Calculated properties

DD-r2SCANH predicts that CsRb$_2$CdF$_5$ (Immm) has a calculated band gap of 9.31 eV.
r²SCAN gives Cu$_3$AsTe$_4$ (Pmn2$_1$) a density of states within about 0.4 eV of the Fermi level of 0.402 states/eV per atom.